DFT results

r2SCAN on r2SCAN+rVV10 geometries predicts that a surface Rh atom (bonded to 9 Rh, and to Si of the adsorbate; 0.1 Å above the adsorbate-free surface's top heavy atom) beside reacted SiHCl3 (split into Cl2Si (on Rh), H (on Rh) and Cl (on Rh)) on bare Rh(111) slab (coverage 1.01 × 10¹⁴ cm⁻²) (remark: other products may be lower) has an initial-state Bader charge of Rh (no core hole) of -0.40 e and a Q_Bader of Rh (final state, incl. core-hole charge) of -0.44 e.

r2SCAN with semicore states predicts that an O atom (bonded to 1 In and 2 Ga at 1.84 to 2.11 Å) in amorphous indium gallium oxide with an atomic In:Ga ratio of 1:2 (non-defective cell, melt-quench realization 5) (remark: such values missed their lab check; a learned potential made the glass) has a C_Q(¹⁷O) of 4.36 MHz.

r2SCAN ΔSCF on r2SCAN+rVV10 geometries gives a C atom (in C4H12N2Sb; bonded to 3 H and N; one of 4 alike) of the adsorbed product of the step Si-H* + Sb(NMe2)3 → Si-Sb(NMe2)2* + HNMe2 on Si(100)-(2×1), with one H on each dimer atom (coverage 0.85 per nm²) (remark: not checked against measurements; the product may have lower forms; less sure, as electrons probably drifted into a level that the hole pulls down) a core-level C 1s binding-energy shift (relative to C bonded to 3 H and N in gaseous Sb(NMe2)3) of -0.93 eV and a final-state (screening) part of the C 1s shift (relative to C bonded to 3 H and N in gaseous Sb(NMe2)3) of -1.35 eV.

PBEsol gives diffusion of the pair of substitutional Ti and a vacancy on Ni sites along the Σ3 (111)[1-10] symmetric tilt grain boundary in CsCl-type NiAl (remark: not checked against measurements; the defect's lowest form includes an antisite, and might come apart; a path might leave an antisite behind; a lower path may exist) a ΔE_m ([11̄0]) of 2.40 eV, a ΔE_m ([112̄]) of 2.40 eV, a lowest-direction migration energy relative to bulk of -0.33 eV and a migration barrier in the easiest direction minus the bulk's, plus the segregation energy of -1.46 eV.

r2SCAN gives a Ga atom (bonded to 4 O; to 5 O without the defect; 2.64 Å from the defect) at an O vacancy holding two H (charge +2; as one H on metal and a hydroxyl; the missing O was bonded to 3 Ga; nearest metals Ga at 1.6 Å, Ga at 2.6 Å, Ga at 3.0 Å, Ga at 3.3 Å and Ga at 3.3 Å) in amorphous gallium zinc oxide with an atomic Ga:Zn ratio of 5:1 (remark: not checked against measurements; a learned potential made the glass; without the cell's charged background, about 0.2 eV higher per unit of positive charge; with the core hole its sign may differ) a Ga 1s BE shift (initial state only) vs. mean Ga BE of the defect-free film of -0.10 eV and an initial-state contribution to the Ga 1s binding energy shift, referenced to the same atom with no defect present of 0.36 eV.

PBE0-D3(BJ)/SMD//B3LYP-D4 gives OH⁻-mediated Al–N bond scission in the AlN model cluster AlF₂(H₂O)-NHAl(OH)₂(H₂O) in water (3 more waters included explicitly, 1 mol dm⁻³ etchant, proceeds by hydrolysis) (remark: this method missed its lab check; includes the metal's uptake of water; the metal may hold too few waters; forms with a further bridge, which can be much lower, were left out) a ΔG_RC relative to isolated reactants (T = 25 °C) of -48.6 kJ/mol, a ΔG_TS relative to the free reactants for Al–N bond scission at 25 °C of -11.3 kJ/mol and a relative free energy of the product complex (PC) at 25 °C, with the sum of the isolated reactants set to zero of -90.6 kJ/mol.

HSE06 predicts that an Ag-for-Ga substitution in zinc-blende gallium(III) arsenide [F4̄3m, cubic] (net magnetization 1 μB (q = -1), 0 μB (q = -2)) (remark: such values missed their lab check) has a reorganization energy in charge state -1, from the optimized geometry of charge state -2 of 0.10 eV, a Huang–Rhys factor on the q = -1 potential energy surface, starting from the q = -2 structure of 7.1, an effective phonon energy at charge -1, -1/-2 configuration coordinate of 13 meV, a reorganization energy in charge state -2, from the optimized geometry of charge state -1 of 0.11 eV, a Huang–Rhys factor on the q = -2 potential energy surface, starting from the q = -1 structure of 7.7 and an effective phonon energy at charge -2, -1/-2 configuration coordinate of 14 meV.

LAK on r2SCAN geometries gives an O atom (bonded to 1 Ga and 2 Zn; 3.77 Å from the defect) at an O vacancy holding one H (charge +1; as H on metal; the missing O was bonded to 4 Zn; nearest metals Zn at 2.0 Å, Zn at 2.0 Å, Zn at 2.9 Å, Zn at 2.9 Å and Zn at 3.3 Å) in amorphous multicomponent oxide with In, Ga and Zn cations in a mole ratio of 1:3:6 (remark: such values missed their lab check; a learned potential made the glass) a C_Q(¹⁷O) of 4.72 MHz.

HSE06 predicts that the complex formed by a W-for-Hf substitution and a Ba-for-Hf substitution in monoclinic hafnia [P2₁/c, monoclinic] (charge +1, spin 1/2, about C1 symmetry, nucleus: Hf with 7 O at 1.97 to 2.62 Å, 2.25 Å from the atom with the most spin) (remark: a lower, rearranged state exists; the isotropic part lacks core polarization) has a ¹⁷⁷Hf A-tensor eigenvalue of smallest magnitude of -22.3 MHz, a ¹⁷⁷Hf principal hyperfine coupling constant (middle by magnitude) of -23.4 MHz and a ¹⁷⁷Hf A-tensor eigenvalue of largest magnitude of -24.4 MHz.

r2SCAN-D4/SMD//B3LYP-D4 gives the aqueous cleavage of the Si-N bond of Si(OPO(OH)2)(OH)2-NHSiH3 (a cluster model of nitride in phosphoric acid) by H2PO4⁻ (extra explicit waters: 3, etchant: 1 M, mechanism: associative) (remark: this method missed its lab check; ωB97M-V's Si-N barriers are far below those from measured etch rates) an activation free energy at 25 °C (largest rise from the reactants or any earlier minimum) of 36.5 kJ/mol and a base-10 logarithm of the per-bond Eyring rate in s⁻¹ at 25 °C and an etchant concentration of 1 mol L⁻¹ of 6.4.

LAK on r2SCAN geometries predicts that an In atom (bonded to 5 O; 2.20 Å from the defect) at an O vacancy holding one H (charge +1; as H on metal; the missing O was bonded to 4 In; nearest metals In at 2.1 Å, In at 2.2 Å, In at 2.2 Å, In at 2.4 Å and In at 3.8 Å) in amorphous indium zinc oxide with an atomic In:Zn ratio of 5:1 (remark: such values missed their lab check, which had only other elements; a learned potential made the glass; includes a lasting rearrangement of the glass) has a quadrupole coupling constant C_Q of ¹¹⁵In of 209 MHz.

detailed balance with unit sticking on r2SCAN+rVV10//rev-vdW-DF2 gives the ScCl₃–ScSi(010) adsorption system (scandium/silicon surface termination, Miller indices in the c < a < b setting) (remark: the same calculation in rev-vdW-DF2 missed its lab check on binding energies) a log10 k_des (s⁻¹) at 200 °C of -26.6, a log10 k_des (s⁻¹) at 300 °C of -18.9 and a log10 k_des (s⁻¹) at 400 °C of -13.6.

r2SCAN+rVV10 predicts that the etch step (*Si)3CH + HF(g) + HF(g) → (*Si)3CF + HF(g) + H2(g) (HF replacing H, with a second HF as the proton's relay) on 4H-SiC(0001̄) with a single hydrogen atom chemisorbed on each first-layer C atom (simulation box with 0.98 nm² in-plane area) (remark: on the hexagonally stacked one of this polytype's two terraces) has an E_coads(with ZPE) − E_coads(without ZPE) for both molecules before reaction of 0.12 eV and a ZPE(separated products) − ZPE(separated reactants) of -0.20 eV.

r2SCAN with HSE06 band edges predicts that a Sn-for-S substitution in cubic zinc sulphide (remark: the host's gap may be too narrow) has a transition level ε(-1/-2) measured from the VBM of 3.05 eV and a transition level ε(-1/-2) measured down from the CBM of 0.33 eV.

LC-ωPBE-D3(BJ)/SMD//B3LYP-D4 predicts that Zn-O bond cleavage in Zn(OH)(H₂O)₂-OIn(OH)₂(H₂O) (a cluster model for In, Ga, Zn or Sn oxides such as IGZO or ITO) by aqueous HF (3 additional explicit water molecules, 1 M etchant, pathway in which the metal first binds the incoming group) (remark: this method missed its lab check; the change with temperature is unreliable; the metal has fewer neighbors than in many solids, so may react far more easily than its film; the metal may hold too few waters; ωB97M-V's barriers on metals are below measured ones; forms with a further bridge, which can be much lower, were left out) has a base-10 logarithm of the per-bond Eyring rate in s⁻¹ at 80 °C and an etchant concentration of 1 mol L⁻¹ of 6.9.

ωB97X-D3(BJ) gives the transition state of the gas-phase protolysis Sc(N(CH3)2)3 + N2H4 → Sc(N(CH3)2)2(NH2NH) + HN(CH3)2 (via the spin-singlet route) a modulus of the imaginary frequency ω‡ of 1220 cm⁻¹ and a sum of Hirshfeld atomic charges Σq over the fragment from reactant 1 of -0.13 e.

harmonic transition-state theory on r2SCAN+rVV10//rev-vdW-DF2 gives the formation of 2 OH* from H₂O* and O* on the Ir(100) facet (remark: the same calculation in rev-vdW-DF2 missed its lab check on barriers; a lower minimum than the products' lies just after the saddle) a log10 of the reverse rate constant in s⁻¹ at 300 °C, per site at unit coverages of 9.7.

r2SCAN gives O-substituted SiGe (F-43m, Ge-site dopant fraction 6.25%, dopant concentration 1.5×10²¹ cm⁻³) (ordered alloy, periodic array of neutral dopants, at the undoped r2SCAN lattice, site symmetry mm2, no spin-orbit coupling) (remark: not checked against measurements; the host is distorted throughout the cell; its carriers are neither clearly free nor bound) a L-valley energy relative to the conduction band minimum in the undoped host of 0.421 eV.

r2SCAN + one-dimensional multiphonon theory with HSE06 coupling gives Ge on C's site next to Mg on C's site in C [Fd-3m] (net spin 1 μB at charge +1 and 0 μB at charge 0) (remark: it has rearranged away from the named sites; from an extrapolated curve; other routes probably dominate; depends on where the coupling is taken; such values missed their lab check badly, and real capture can be far faster) a direct non-radiative multiphonon capture cross-section for holes at 300 K, defect initially in charge state 0 of 4e-15 cm².

r2SCAN+rVV10 on rev-vdW-DF2 geometries predicts that an ordered monolayer of the phosphonic acid C10H6F17O3P (R-PO(OH)2 → RPO3* + H2, R = 1H,1H,2H,2H-perfluorodecyl) on adsorbate-free Ag(111) surface (remark: not checked against measurements; a small difference, which magnifies errors) has a ΔE_rxn per additional molecule for a coverage change from 2.32 to 2.78 nm⁻² (exothermic if negative) of -1.6 eV and a ΔE_rxn per additional molecule for a coverage change from 2.78 to 3.47 nm⁻² (exothermic if negative) of -0.9 eV.

DD-r2SCAN gives the O self-interstitial in β-gallium(III) oxide (net magnetization 1 μB (q = +1), 0 μB (q = 0)) (remark: such values missed their lab check) a vertical PL energy, conduction band electron captured by the defect at q = +1 of 1.58 eV and a vertical photoionisation energy for electron release from charge state 0 of 5.03 eV.

r2SCAN molecular dynamics gives one impact of a neutral 25 eV Ar atom on α-quartz SiO₂(0001) bearing 9.7 nm⁻² geminal silanols, OH-to-Cl exchanged at 6.3 nm⁻² (along the normal, aimed 0.1 Å from the highest Si atom, closest distance of the line 1.97 Å to Cl 2.7 Å above the top and 1.32 Å to H 1.7 Å above the top, with the slab at 0 K, depths taken from the host's highest atom, positive beneath, negative above) (remark: one trajectory, not a mean) a depth of the projectile at t = 382.4 fs of -3.60 Å.

r2SCAN + Landauer transport gives the zinc impurity in the Σ = 5 (001) twist grain boundary of bcc molybdenum (substitutional (Mo replaced), solute loading 1.01 atoms per nm²) (remark: this method missed its lab check on pure metals' clean boundaries; may not be converged) a RA_doped − RA_clean of 0.030 fΩ m², a specific resistance of 1.14 fΩ m², a mean electron reflectivity of 58.5 % and a conductance per area from the Landauer formula of 0.5126 ×10¹⁵ S/m².

optB86b-vdW on r2SCAN geometries gives Fe diffusion via vacancies in cubic TiC (titanium monocarbide) [Fm3̄m, cubic] (substitutional on the Ti site, paired with V_Ti) (remark: not checked against measurements) an impurity–vacancy binding energy (positive if attractive) of 0.75 eV.

r2SCAN predicts that a freestanding 1.16-nm-thick (0001)-oriented thin film of hexagonal Al₃Ir [P6₃/mmc, hexagonal] (9 atomic planes, both surfaces truncated at the Al plane 1.32 Å above the next Al/Ir plane) (remark: magnetic here, unlike the bulk, perhaps spuriously) has a max. site magnetic moment of 0.11 μ_B, an algebraically smallest magnetic moment on any atom (largest moment defined as positive) of 0.00 μ_B and a sum of local magnetic moments per 12-atom cell of 0.46 μ_B.

RPBE on rescaled r2SCAN geometries gives the S–vacancy complex in hexagonal Ru (ruthenium metal) [P6₃/mmc, hexagonal] (remark: not checked against measurements; the small cell strains the interstitial, raising its energy) a log10 of the vacancy concentration per host atom required to trap 50% of the S at 100 °C of -64.0, a log10 of the vacancy concentration per host atom required to trap 50% of the S at 400 °C of -36.4 and a log10 of the vacancy concentration per host atom required to trap 50% of the S at 800 °C of -23.6.

r2SCAN gives a Re-for-Al substitution in cubic OsAl [Pm3̄m, cubic] (Δμ_i ≤ 0 and vacancy E_f ≥ 0 as the only bounds on the rich limits, no limits from other compounds) (remark: not checked against measurements) a dissolution energy of Re from bulk Re (Os-rich) of -0.05 eV and a dissolution energy of Re from bulk Re (Al-rich) of 0.83 eV.

PBE0-D3(BJ)/SMD//B3LYP-D4 gives the cleavage of the Si–Si bond in the Si cluster model SiH(SiH₃)₂-SiH₃ by aqueous OH⁻ (no further explicit waters, etchant at 1 mol/L, associative path) (remark: this method missed its lab check; the change with temperature is unreliable; with so few waters the barrier may be far off) a base-10 logarithm of the per-bond Eyring rate in s⁻¹ at 80 °C and an etchant concentration of 1 mol L⁻¹ of 6.9.

r2SCAN+rVV10 predicts that the surface formed by adsorbing HBr on bare rutile TiO₂(110) at an areal density of 3.5 nm⁻² (periodic surface cell, 1.15 nm² in area) (remark: a rebuilt layer, which a real surface needn't reach; from a provisional projection; sensitive to the slab's thickness) has a mean Br-Ti ICOHP for added bromine bonded to 1 Ti of -3.26 eV and a mean Br-Ti bond order (ICOBI) for added Br bonded to 1 Ti of 0.73.

HSE06 (relaxed in HSE06) + transition-state theory with r2SCAN prefactors predicts that interstitial H in amorphous In-Ga-Zn oxide (In:Ga:Zn = 3:1:1) (mean over samples) (remark: a learned potential made the glass; the activation energy is too high, to judge by measurements) has a defect diffusivity at 100 °C in charge state +1, as log10(D in cm²/s) of -18.0.

PBEsol ΔSCF on r2SCAN+rVV10 geometries gives a surface N atom (bonded to 5 Ta, and to Ta of the adsorbate; 0.6 Å below the adsorbate-free surface's top heavy atom) beside intact adsorbed TaCl5 on distorted cubic TaN(100) without adsorbates (coverage 0.65 × 10¹⁴ cm⁻²) (remark: its lab check passed, but had no case like this; the thin slab distorts; the surface is metastable, as it has a lower form; the slab is probably too thin, so it may be 0.4 eV off) an E_B(N 1s) (E_F = 0, calibrated to one experimental line) of 398.27 eV and a ΔBE(N 1s) vs. the substrate peak of -0.36 eV.

r2SCAN+rVV10 predicts that S-substituted amorphous Al₂O₃ (7.2 O/nm² replaced, initially bare surface) (periodic surface cell, 1.11 nm² in area) (remark: a rebuilt layer, which a real surface needn't reach; from a provisional projection; one patch of a glass that a learned potential made) has an average ICOHP of the intact Al–O back bonds before surface modification (lifted surface Al bonded to 2 added S) of -5.89 eV and a mean ICOHP per surviving Al–O back bond on the modified surface (lifted surface Al bonded to 2 of the added S atoms) of -5.05 eV.